{"compound": "SnSi4Ge2C3", "space_group": "Imm2", "method": "PBE", "volume [Å³ per atom]": 15.4}
{"compound": "Li2PdP2O7", "space_group": "Imma", "system": "F substituting for O (site 2 of 3), 1 in 14", "method": "SevenNet-l3i5 (machine-learned potential)", "substitution energy [eV]": 0.72}
{"compound": "rhombohedral bismuth", "space_group": "R-3m", "system": "(10-11) surface, slab thickness = 11.1 Å", "method": "PBEsol", "remark": "doubtful", "density of states within about 0.2 eV of the Fermi level [states/eV per atom]": 0.142}
{"compound": "Ta2ZnS4", "space_group": "P-3m1", "method": "LDA", "remark": "doubtful: it includes the strain energy of another functional's geometry", "energy of formation [eV per atom]": -1.05}
{"compound": "Mg5Zn2O7", "space_group": "C2/m", "method": "MACE-MPA-0 (machine-learned potential)", "bulk modulus [GPa]": 154}
{"compound": "Hg4O8STe", "space_group": "P2", "method": "PBEsol", "mean electron mass [electron masses]": 0.31}
{"compound": "osbornite (titanium nitride)", "system": "(110) surface, slab thickness = 7.4 Å", "method": "PBE", "density of states at the Fermi level [states/eV per atom]": 0.445}
{"compound": "ordered AlAs0.5Sb0.5", "space_group": "R3m", "system": "(11-20) surface, slab thickness = 8.5 Å", "method": "PBEsol", "theoretical band gap [eV]": 0.92}
{"compound": "CrGaO3", "space_group": "R3c", "method": "PBEsol", "largest spin moment on one atom [μB]": 2.822}
{"compound": "ZnGeN2", "space_group": "R3m", "system": "(11-20) surface, 6.4 Å film", "measured": "bulk ZnGeN2 (Pna21): band gap 3.4 eV (photoluminescence)", "method": "HSE06", "theoretical band gap [eV]": 1.69}
{"compound": "CK", "space_group": "Immm", "system": "(100) surface, slab thickness = 4.7 Å", "method": "PBE+D3(BJ)", "electron affinity [eV]": 0.88}
{"compound": "GeO6PbTi2", "space_group": "I4mm", "method": "vdW-DF", "remark": "doubtful: the cell and its end members may not have kept one structure", "energy of mixing from PbTiO3 and GeTiO3 in the P4mm structure [meV/atom]": -18.70}